DFT results

germanium (100) surface in the 2×1 reconstruction with one fluorine atom at each end of every dimer, etch step (*Ge)GeF3 + H2O(g) → *GeH + GeF3(OH)(g) (H2O breaking the last Ge-Ge back bond; once the site has reacted with 2 F2), 1.28 nm² slab model by r2SCAN+rVV10 -> ZPE correction to the reactant adsorption energy 0.09 eV